Computed values

K2AgCuO4 [Amm2] by hybrid DFT (HSE06) → calculated smallest direct gap 3.13 eV
MnGeO4 [Cmmm] by r²SCAN+U → shear modulus G 139 GPa, Young's modulus of elasticity 352 GPa
orthorhombic K$_{10}$Na$_5$Al$_5$H$_{26}$ [Imm2] by DFT (r2SCAN) → magnetization M 0.00 μ_B/atom
tetragonal BaTaVN$_4$ [I$\bar{4}$], no spin by DFT (r2SCAN) → density 5.33 g cm⁻³, energy of cohesion 6.06 eV atom⁻¹